Computed values

## Cu₂YPrO₂S₂ in P4mm
r2SCAN shifted to the HSE06 gap results
ordinary refractive index at 589 nm: 2.68
n_c(589 nm): 2.52

## VKS₂ in C2/c
r2SCAN+rVV10 shifted to the HSE06 gap results
refractive index at 29° from [001] at a wavelength of 589 nm: 2.33
refractive index at 61° from [001] at a wavelength of 589 nm: 2.62
refractive index for 589 nm light polarised at an angle of 29° to the b-axis: 4.06